Simulation summary

PBEsol gives Bi2Ge2SSeTe3 [#8] (remark: doubtful: the cell and its end members may not have kept one structure) a mixing energy relative to Ge2Bi2Se2Te3 and Ge2Bi2S2Te3 in the Cm structure of 2.477 meV/atom.